DFT results

hydroxylated α-cristobalite SiO₂(101) (single silanols, 4.9 OH/nm²), surface O atom (bonded to Si, and to Hf of the adsorbate; 0.4 Å below the adsorbate-free surface's top heavy atom) beside the adsorbed product of the step O-Hf(NEtMe)3* + H2O2 → O-Hf(NEtMe)2(OOH)* + HNEtMe (earlier: Hf(NEtMe)4 binds at O-H and loses NEtMe as HNEtMe), at a coverage of 0.61/nm²; HSE06 ΔSCF on r2SCAN+rVV10 geometries (remark: its lab check passed, but had no case like this; the product may have lower forms); core-level O 1s binding energy (from the vacuum level of the adsorbate-free surface, calibrated to one measured line) 536.29 eV; core-level O 1s binding-energy shift (relative to the substrate's own line) -1.66 eV